formula	space group	system	method	quadrupole coupling eQVzz/h of ¹¹B [MHz]	net spin on the atom (in its Voronoi cell) [electrons]
BN	F$\bar{4}$3m	complex formed by a vacancy on the B sublattice and O at the N position (VB–ON), charge -1, spin 1/2, about Cs symmetry, nucleus: B with 4 N at 1.51 to 1.59 Å, 1.51 Å from the atom with the most spin	r2SCAN on HSE06 geometries	0.52	-0.009